DFT results

| Compound | Symmetry | Theory | Result |
|---|---|---|---|
| NiZnAs | F-43m | WC | density of states within about 0.2 eV of the Fermi level 0.399 states/eV per atom; mean Fermi velocity 7.195 10⁵ m/s |
| monoclinic NbHf2Te3SSe2 | Cm, no. 8 | rVV10 | density of states within about 0.2 eV of the Fermi level 0.479 states/eV per atom; shear modulus (Hill average) 19.54 GPa; Young's modulus (Hill average) 48.83 GPa; Poisson's ratio (Hill average) 0.250 |